r2SCAN predicts that Ta2NiS5 (Cmcm, #63) (relaxed using the r2SCAN functional, a the shortest axis and c the longest) (remark: without dispersion, so weakly bound layers or chains may lie too far apart; its Fermi surface is small, so slight doping could change this greatly; it has a gap, or nearly one, in some functional, so may be no metal) has a ballistic conductance per unit area across the (111) plane of 0.0352 ×10¹⁵ S/m².